r2SCAN with independent particles and HSE06's gap, where absorption reaches 1 per μm gives CuKSe [P6₃/mmc, hexagonal] (gap: HSE06, wavelength: 808, thickness: 500) a photon energy at which the absorption coefficient reaches 1 μm⁻¹ of 1.35 eV. r2SCAN with independent particles and HSE06's gap, where absorption reaches 1 per μm predicts that Ba3(AsO4)2 [R-3m] (gap: HSE06, wavelength: 589, thickness: 500) (remark: by direct transitions alone, 0.33 eV above the indirect gap) has a photon energy at which the absorption coefficient reaches 1 μm⁻¹ of 6.61 eV. r2SCAN+rVV10 with independent particles and HSE06's gap, where absorption reaches 1 per μm predicts that Au₃CsS₂ [P3̄m1, trigonal] (gap: HSE06, wavelength: 1550, thickness: 500) (remark: by direct transitions alone, 0.09 eV above the indirect gap) has a photon energy at which the absorption coefficient reaches 1 μm⁻¹ of 2.71 eV. r2SCAN with independent particles and HSE06's gap, where absorption reaches 1 per μm gives LaAlB₂O₆ [R3̄, rhombohedral] (gap: HSE06, wavelength: 589, thickness: 500) (remark: by direct transitions alone, 0.08 eV above the indirect gap) a photon energy at which the absorption coefficient reaches 1 μm⁻¹ of 7.17 eV. r2SCAN+D4 with independent particles and HSE06's gap, where absorption reaches 1 per μm predicts that AcTeBr [Pnma, orthorhombic] (gap: HSE06, wavelength: 589, thickness: 500) has a photon energy at which the absorption coefficient reaches 1 μm⁻¹ of 2.55 eV. r2SCAN+rVV10 with independent particles and HSE06's gap, where absorption reaches 1 per μm gives Y₂Te₃ (yttrium sesquitelluride) [Pnma, orthorhombic] (gap: HSE06, wavelength: 589, thickness: 500) a photon energy at which the absorption coefficient reaches 1 μm⁻¹ of 1.20 eV. r2SCAN+rVV10 with independent particles and HSE06's gap, where absorption reaches 1 per μm gives KSbSe₂ [C2/c, monoclinic] (gap: HSE06, wavelength: 589, thickness: 500) (remark: by direct transitions alone, 0.20 eV above the indirect gap) a photon energy at which the absorption coefficient reaches 1 μm⁻¹ of 1.98 eV. r2SCAN with independent particles and HSE06's gap, where absorption reaches 1 per μm gives Cs₃PO₃S [P2₁/m, monoclinic] (gap: HSE06, wavelength: 589, thickness: 500) a photon energy at which the absorption coefficient reaches 1 μm⁻¹ of 5.28 eV. r2SCAN with independent particles and HSE06's gap, where absorption reaches 1 per μm gives BaNaH₃ [I4/mcm, tetragonal] (gap: HSE06, wavelength: 589, thickness: 500) (remark: 0.50 eV above the gap) a photon energy at which the absorption coefficient reaches 1 μm⁻¹ of 3.79 eV. r2SCAN+U with independent particles and r2SCAN+U's gap, where absorption reaches 1 per μm gives V₂FeSbO₈ [Cmmm, orthorhombic] (gap: own, wavelength: 589, thickness: 500) (remark: by direct transitions alone, 0.77 eV above the indirect gap) a photon energy at which the absorption coefficient reaches 1 μm⁻¹ of 1.83 eV. r2SCAN+D4 with independent particles and HSE06's gap, where absorption reaches 1 per μm gives AuBr (gold monobromide) [Cmcm, orthorhombic] (gap: HSE06, wavelength: 589, thickness: 500) (remark: by direct transitions alone, 0.65 eV above the indirect gap) a photon energy at which the absorption coefficient reaches 1 μm⁻¹ of 3.33 eV. r2SCAN with independent particles and G0W0's gap, where absorption reaches 1 per μm predicts that AgSrTeF [P4/nmm, tetragonal] (gap: G0W0, wavelength: 450, thickness: 500) has a photon energy at which the absorption coefficient reaches 1 μm⁻¹ of 2.61 eV.